DFT results

PET-MAD-S 1.6 (machine-learned potential) run on ordered InP0.8As0.2 (space group R-3m) finished: lowest optical phonon at the zone centre (negative if imaginary) = 50.61 cm⁻¹
PET-OMat-S (machine-learned potential) run on SrAu2Sn2 (space group P21/m) finished: lowest optical phonon at the zone centre (negative if imaginary) = 25.24 cm⁻¹
PBEsol run on NaRhS2 (space group P-3m1) finished: lowest optical phonon at the zone centre (negative if imaginary) = 123.5 cm⁻¹
EAM (force field) run on MoNi3 (space group P63/mmc) finished: lowest optical phonon at the zone centre (negative if imaginary) = -91.01 cm⁻¹
PBEsol run on NiNbP2 (space group P63/mmc) finished: lowest optical phonon at the zone centre (negative if imaginary) = 131.1 cm⁻¹
PBEsol run on FeCo5Ni2 (space group I4/mmm) finished: lowest optical phonon at the zone centre (negative if imaginary) = 155.2 cm⁻¹
PBEsol run on TaVMo (space group P4/nmm) finished: lowest optical phonon at the zone centre (negative if imaginary) = 51.71 cm⁻¹
PBEsol run on Ba2La4Sb3O2 (space group I4/mmm) finished: lowest optical phonon at the zone centre (negative if imaginary) = 40.83 cm⁻¹
PBEsol run on Ba2MgSeO6 (space group Fm-3m) finished: lowest optical phonon at the zone centre (negative if imaginary) = 134.6 cm⁻¹
PBEsol run on YZrZn2 (space group P4/mmm) finished: lowest optical phonon at the zone centre (negative if imaginary) = 118.0 cm⁻¹
PBEsol run on Ga5N2P2As (space group Imm2) finished: lowest optical phonon at the zone centre (negative if imaginary) = 66.32 cm⁻¹
PBEsol run on Nb2AuC (space group R3m) finished: lowest optical phonon at the zone centre (negative if imaginary) = 93.33 cm⁻¹
r²SCAN run on MnAlSi (space group P4/nmm) (remark: doubtful) finished: lowest optical phonon at the zone centre (negative if imaginary) = 179.9 cm⁻¹
PET-MAD-S 1.6 (machine-learned potential) run on TiTa2Nb6 (space group C2/m) finished: lowest optical phonon at the zone centre (negative if imaginary) = 72.27 cm⁻¹
PBEsol run on Cr3CN (space group Cmcm) finished: lowest optical phonon at the zone centre (negative if imaginary) = 117.7 cm⁻¹
SevenNet-0 (machine-learned potential) run on EuZnSbF (space group P4/nmm) finished: lowest optical phonon at the zone centre (negative if imaginary) = 41.32 cm⁻¹
PBEsol run on BaZnSe2 (space group Pnma) finished: lowest optical phonon at the zone centre (negative if imaginary) = 36.14 cm⁻¹
PBEsol run on Fe3Pt2Pd (space group P4/mmm) finished: lowest optical phonon at the zone centre (negative if imaginary) = 68.40 cm⁻¹
MACE-MPA-0 (machine-learned potential) run on WMoIrAg (space group Pmm2) finished: lowest optical phonon at the zone centre (negative if imaginary) = 40.47 cm⁻¹
SevenNet-l3i5 (machine-learned potential) run on Sc4CoCu3 (space group P4/mmm) finished: lowest optical phonon at the zone centre (negative if imaginary) = 51.69 cm⁻¹
PBEsol run on Zr2TiGa2 (space group P4/mbm) finished: lowest optical phonon at the zone centre (negative if imaginary) = 97.75 cm⁻¹
PBEsol run on HfZn8 (space group I4/mmm) finished: lowest optical phonon at the zone centre (negative if imaginary) = 73.60 cm⁻¹
PET-MAD-S 1.6 (machine-learned potential) run on CaScAuTe3 (space group P21/m) finished: lowest optical phonon at the zone centre (negative if imaginary) = 33.33 cm⁻¹
PBEsol run on HfTiMoNi (space group F-43m) finished: lowest optical phonon at the zone centre (negative if imaginary) = 173.3 cm⁻¹
PBEsol run on SnGe4SSe4 (space group R3m) finished: lowest optical phonon at the zone centre (negative if imaginary) = 45.77 cm⁻¹
SevenNet-l3i5+D3(BJ) (machine-learned potential) run on TaAsO5 (space group P4/n) finished: lowest optical phonon at the zone centre (negative if imaginary) = 70.00 cm⁻¹
SevenNet-0 (machine-learned potential) run on FePd2Cu (space group P4/mmm) (remark: doubtful: it relaxed to a cell whose proportions differ from the given one's by over 8%) finished: lowest optical phonon at the zone centre (negative if imaginary) = 90.34 cm⁻¹
PET-MAD-S 1.6 (machine-learned potential) run on Zr2Zn2GaAl (space group P-6m2) finished: lowest optical phonon at the zone centre (negative if imaginary) = 20.21 cm⁻¹
EAM (force field) run on TiTa2W2Mo4 (space group C2/m) finished: lowest optical phonon at the zone centre (negative if imaginary) = 99.78 cm⁻¹
PBEsol run on MgCdZn3Te5 (space group R3m) finished: lowest optical phonon at the zone centre (negative if imaginary) = 22.58 cm⁻¹
PET-OMat-S (machine-learned potential) run on Co4PdNi (space group Amm2) finished: lowest optical phonon at the zone centre (negative if imaginary) = 93.51 cm⁻¹
MACE-MPA-0 (machine-learned potential) run on MgGaAs (space group C2) (remark: doubtful) finished: lowest optical phonon at the zone centre (negative if imaginary) = 36.39 cm⁻¹